formula	symmetry	functional	remark	enthalpy of formation [eV/atom]	observed
Sn<sub>3</sub>V<sub>2</sub>S<sub>2</sub>Se<sub>8</sub>	P3m1, no. 156	PBE+D3(BJ)	-	-0.46	-
Hf<sub>2</sub>IrNi	P4/mmm, no. 123	PBE	-	-0.66	-
In3GaAlAs5	R3m	MACE-MPA-0+D3(BJ) (machine-learned potential)	-	-0.23	-
4H-CdI<sub>2</sub>	P6<sub>3</sub>mc, no. 186	SevenNet-l3i5+D3(BJ) (machine-learned potential)	-	-0.86	CdI2 (hexagonal): formation enthalpy -203.3 kJ/mol (298 K)
Ir2Cl3Br3	Pm	PBE+D3(BJ)	-	-0.45	-
Fe<sub>3</sub>Pd<sub>2</sub>	I4/mmm, no. 139	PET-OMat-S (machine-learned potential)	-	-0.02	-
CdGe2HfO5	P3m1	rev-vdW-DF2	-	-1.70	-
Ge<sub>3</sub>S<sub>2</sub>Se	P-3m1, no. 164	LAK	doubtful: it includes the strain energy of another functional's geometry	-0.02	-
Y3Au4	R-3	PBEsol	-	-0.88	-
MoNbS<sub>3</sub>Se	P-6m2, no. 187	PBE+D3(BJ)	-	-0.98	-
Hf<sub>4</sub>Zr<sub>4</sub>C<sub>3</sub>N<sub>5</sub>	Cm, no. 8	revPBE	doubtful: it includes the strain energy of another functional's geometry	-1.40	-
AuSb<sub>4</sub>	Ccce, no. 68	MACE-MPA-0 (machine-learned potential)	-	0.08	-
Mg<sub>3</sub>Cd<sub>3</sub>Zn<sub>2</sub>S<sub>8</sub>	C2/m, no. 12	r²SCAN	-	-1.04	-
MgZrO3	I4/mcm	SCAN	doubtful: it includes the strain energy of another functional's geometry	-3.08	-
CaCo2O4	Cmcm	PBEsol	-	-1.62	-
CuAlO<sub>2</sub>	P4mm, no. 99	rSCAN	doubtful: it includes the strain energy of another functional's geometry	-1.53	-
Ga<sub>2</sub>Al<sub>2</sub>AsP<sub>3</sub>	Fmm2, no. 42	r²SCAN+D3(BJ)	doubtful: it includes the strain energy of another functional's geometry	-0.59	-
TiAl<sub>12</sub>	Im-3, no. 204	SevenNet-0 (machine-learned potential)	-	-0.14	-
InAl5P6	Pmm2	PBEsol	-	-0.51	-
HgZn<sub>2</sub>O<sub>3</sub>	R3, no. 146	LDA	doubtful: it includes the strain energy of another functional's geometry	-1.20	-
Y<sub>3</sub>AlO<sub>6</sub>	R3, no. 146	PBE	-	-3.35	-
AlB<sub>2</sub>N<sub>2</sub>P	P3m1, no. 156	r²SCAN	-	-0.73	-
Tl<sub>3</sub>Ga<sub>3</sub>Se<sub>5</sub>Te	Cm, no. 8	PBE+D3(BJ)	-	-0.32	-
CoNi<sub>2</sub>Cu	P2/m, no. 10	LDA	-	0.08	-